near-interface Si_C defect in SiO₂/4H-SiC(112̄0), on the 4H-SiC side, 3.7 Å from interface 2, site with 4 Si nearest neighbors by TASK (remark: one site in one model; includes a wider rearrangement of the stack; not converged with the cell's size; its depth differs with its charge; the same calculation in HSE06 missed its lab check) → (+4/+3) charge transition level above the VBM of 4H-SiC 0.58 eV, (+3/+2) charge transition level above the VBM of 4H-SiC 0.62 eV, (+2/0) charge transition level above the VBM of 4H-SiC 1.35 eV